According to r²SCAN, CoNi3Si4 (Pm) has a theoretical bandgap energy of 0.0 eV.

At the GGA-PBEsol level, PbZrO3 (P4mm) shows a theoretical bandgap energy of 2.1 eV.

At the EAM (force field) level, Pd2Au (Immm) (strained +6.75% in shear between [100] and [010]) (remark: without LO-TO splitting) shows an ω_max(Γ) of 176 cm⁻¹.

According to PET-OMat-S+D3(BJ) (machine-learned potential), SbSeS (C2/m) (remark: without LO-TO splitting) has an ω_max(Γ) of 455 cm⁻¹.

At the optB88-vdW level, TaWSe2Te2 (P3m1) shows an atomic volume of 25 A^3/atom.

According to HSE, HgTe (P3221) has a theoretical smallest valence-to-conduction band gap at the same k-point of 1.052 eV. In the lab, HgTe (zincblende, F-43m) shows a band gap of 0.0 eV (298 K, zero-gap, direct).

According to GGA-PBE, InAlO3 (Cc) has a conduction-band effective mass of 0.39 m₀.

According to GGA-PBE, TiRu (Pm-3m) (in the ZrRu lattice) has a stiffness matrix element C44 of 44.82 GPa, a polycrystalline Poisson's ratio ν (Hill average) of 0.213, a longitudinal wave velocity of the polycrystalline aggregate of 4.932 km s⁻¹, a shear sound speed (polycrystalline) of 2.978 km s⁻¹ and a Debye temperature from elastic constants of 377.1 K.